Calculated properties

stishovite (silica) (P4<sub>2</sub>/mnm, No. 136), (110)-oriented surface, 12.0 Å film / LDA / ionization potential (IP) 8.29 eV; vs measured: SiO2 (amorphous): ionisation energy 9.4 eV
GaAl3PAs3 (Cm), (010) surface, 8.0 Å film / PBEsol+D3(BJ) / ionization potential (IP) 5.31 eV
gallium(II) sulfide, neutral missing Ga atom in a sheet, 36-atom cell / PBEsol (remark: doubtful) / ionization potential (IP) 6.09 eV
Bi2SSeTe (R3m), sheet, 3 layers / revPBE+D3(BJ) (remark: doubtful) / ionization potential (IP) 5.68 eV
InAl<sub>2</sub>P<sub>2</sub>As(11-20) surface (P3m1, No. 156), 4.0 Å film / HSE06@PBE / ionization potential (IP) 6.14 eV
3R-MoSSe, nanosheet, 2 layers / r2SCAN+rVV10 (remark: doubtful) / ionization potential (IP) 5.96 eV
ZnSnN2 (P3m1), (11-20) surface, 6.8 Å film / PBEsol / ionization potential (IP) 5.28 eV
antimony tribromide (C2/m, No. 12), nanosheet, 4 layers / r²SCAN / ionization potential (IP) 6.73 eV